Computed values

3C-silicon carbide, Na substitutional on C, charge +2, 1 unpaired electron, Na relaxed off the site by PBEsol (remark: its small supercell probably lowers the symmetry; from a small supercell, whose images affect the defect strongly; rough, as an atom is too loosely held to be harmonic) -> longitudinal force constant between Na and each of the 2 nearest Si atoms neighboring it or its starting site 8.1 eV/Å², Na–Si stretching force constant for the 3rd to 4th nearest Si among the neighbors of Na and of its initial site 4.0 eV/Å²